InNb₃O₉ (P2₁, no. 4) was studied in r2SCAN, where its shear modulus G equals 67 GPa and its Young's modulus equals 164 GPa.
Rb₃CuSe₂ (R3̄c, no. 167) was studied in r2SCAN+rVV10, where its shear modulus G equals 6 GPa and its Young's modulus equals 16 GPa.
Within r2SCAN+rVV10, AgMgInSe3 (Cm) is found to have a shear modulus G of 13 GPa and a Young's modulus of 37 GPa.
Within r2SCAN, Ir4CuB3 (Pmmm) is found to have a shear modulus G of 107 GPa and a Young's modulus of 286 GPa.
Ba2Mg2MnF10 (C2/m) was studied in r2SCAN+U, where its shear modulus G equals 27 GPa and its Young's modulus equals 72 GPa.
Ho₂Au₃Al₄Si₂ (Cmmm, no. 65) was studied in r2SCAN, where its shear modulus G equals 50 GPa and its Young's modulus equals 132 GPa.
Ba5Ga5Pb (P-6m2) was studied in r2SCAN, where its shear modulus G equals 19 GPa and its Young's modulus equals 48 GPa.
Ni8Ir2Ge (C2/m) was studied in r2SCAN, where its shear modulus G equals 93 GPa and its Young's modulus equals 246 GPa.